Simulation summary

PBEsol on HSE06 geometries run on alpha-Al2O3 [R-3c], Hg on Al's site, charge 0, spin 1/2, about C1 symmetry finished: net spin on all the Al atoms = 0.00 electrons, net spin on all the Hg atoms = 0.23 electrons, net spin on all the O atoms = 0.78 electrons
r²SCAN on HSE06 geometries run on wurtzite AlN [P63mc, hexagonal], complex of Ge substituting for Al and a vacancy on the Al sublattice (Ge_Al–V_Al), charge +1, spin 3/2, about Cs symmetry finished: net spin on all the Al atoms = 0.01 electrons, net spin on all the Ge atoms = 0.00 electrons, net spin on all the N atoms = 2.99 electrons